Simulation summary

Formula	System	Functional	Remark	Monolayer thickness d between the uppermost atoms of the uncoated substrate and of the molecules, neglecting H [Å]
bare Ta(110)	ordered monolayer of the thiol C11H25NS (R-SH → RS* + ½ H2, R = 11-aminoundecyl), 3.72 molecules per nm², 2 per cell	rev-vdW-DF2	this kind of calculation missed its lab check	12.2
bare wurtzite ZnO(10-10)	ordered monolayer of the amine C10H6F17N (R-NH2 → RNH2*, R = 1H,1H,2H,2H-perfluorodecyl), 2.39 molecules per nm², 2 per cell	rev-vdW-DF2	this kind of calculation missed its lab check	10.3
bare (100) surface of ZrN	ordered monolayer of the amine C8H19N (R-NH2 → RNH2*, R = octyl), 4.77 × 10¹⁴ molecules/cm², 1 per cell	rev-vdW-DF2	this kind of calculation missed its lab check	11.4
bare (0001)-oriented cobalt surface	ordered monolayer of the phosphonic acid C11H26NO3P (R-PO(OH)2 → RPO3H* + ½ H2, R = 11-aminoundecyl), 4.76 × 10¹⁴ molecules/cm², 1 per cell	rev-vdW-DF2	this kind of calculation missed its lab check	17.3
bare tetragonal W<sub>2</sub>N(001), of the β-Mo<sub>2</sub>N type	ordered monolayer of the amine C8H19N (R-NH2 → RNH2*, R = octyl), 3.64 × 10¹⁴ molecules/cm², 2 per cell	rev-vdW-DF2	this kind of calculation missed its lab check	8.5
bare (111)-oriented iridium surface	ordered monolayer of the sulfonic acid C12H26O3S (R-SO3H → RSO3* + ½ H2, R = dodecyl), 3.93 × 10¹⁴ molecules/cm², 1 per cell	rev-vdW-DF2	this kind of calculation missed its lab check	13.9
bare (100) surface of MgO	ordered monolayer of the sulfonic acid C12H26O3S (R-SO3H → RSO3* + H*, R = dodecyl, H* on a surface anion), 3.79 × 10¹⁴ molecules/cm², 1 per cell	rev-vdW-DF2	this kind of calculation missed its lab check	13.0
bare (111)-oriented platinum surface	ordered monolayer of the alcohol C18H38O (R-OH → RO* + ½ H2, R = octadecyl), 3.75 × 10¹⁴ molecules/cm², 1 per cell	rev-vdW-DF2	this kind of calculation missed its lab check	16.9